According to HSEsol, Bi8MoAs7S24 (P1) has a volume per atom of 23.1 Å³/atom.
According to DFT (r2SCAN), Lu8PdGe3O20 (P1) has a volume per atom of 13.1 Å³/atom.